Calculated properties

tungsten trioxide (WO3) (space group #221), -1% equibiaxial strain in (001) / PBEsol / energy relative to the unstrained cell: 6.314 meV/atom / mean in-plane stress, positive in tension: -7.251 GPa
ordered Na0.5K0.5NbO3 (space group #146), under 2 GPa pressure / PBEsol / mean electron effective mass: 0.66 m_e
MoSeTe (space group #160), +3% shear, axes [1-100] and [0001] / PBE0@PBE / theoretical smallest direct gap: 2.577 eV
AlGa2N3 (space group #146) / PBEsol / volume: 11.1 Å³/atom
NaGdGeO4 (space group Pnma) / PBE+U / formation energy: -2.83 eV/atom
ordered In0.5Ga0.5Sb (space group #8), Cm ordered phase, 56% dissimilar pairs / LDA / density: 5.797 g/cm³ / mean distance to the nearest neighbour: 2.665 Å / lattice constant a: 14.68 Å / lattice constant b: 4.421 Å / lattice constant c: 12.54 Å / β of the conventional cell: 115.3 °
MnTi2Ca2O8 (space group #12), ε_biax = +2% in the (001) plane, all other strains zero / PET-OMat-S (machine-learned potential) / energy relative to the unstrained cell: 8.108 meV/atom / mean in-plane stress, positive in tension: 5.027 GPa
ordered Al0.25In0.75P0.5As0.5 (space group #6) / PBE (remark: doubtful: it includes the strain energy of another functional's geometry) / formation energy: -0.31 eV/atom
ordered Cd0.75Hg0.25O (space group #123), fixed MnCd3O4 cell / PBE / mean distance to the nearest neighbour: 2.353 Å / mean distance from the Hg site to its 6 nearest neighbours: 2.358 Å
w-boron nitride (space group #186) / PBEsol+D3(BJ) / static dielectric constant: 6.8; vs experiment: BN (phase not stated): static permittivity 4.1 (298 K)
barium peroxide (BaO2) (space group #139), fixed SrO2 cell / LDA / theoretical band gap: 2.30 eV
ordered PtPdGe0.5Sn0.5 (space group #47) / SevenNet-l3i5 (machine-learned potential) (remark: without LO-TO splitting) / highest zone-center phonon frequency: 211 cm-1
Pb2ZrNbO6 (space group R3m) / PBEsol / volume: 13.8 Å³/atom
TiSnBa2O6 (space group #225), -1% [001] uniaxial strain / PBEsol / density: 6.706 g/cm³ / mean distance to the nearest neighbour: 2.158 Å / shortest distance from Sn to its first shell of neighbours: 2.062 Å / longest distance from Sn to its first shell of neighbours: 2.087 Å / mean transverse strain: 0.260 %
NbZrO4 (space group #166) / MACE-MPA-0 (machine-learned potential) / lowest optical phonon at the zone centre (negative if imaginary): 98.13 cm⁻¹
Fe (space group I4/mmm), +2.4% uniaxial strain along [001] / PBEsol / net magnetic moment: 0.00 μB/atom; vs experiment: Fe (bct, I4/mmm): saturation moment per atom 2.2 μB (40 K, 0.8 nm film on MgO(001), Au capped, polarised neutron reflection)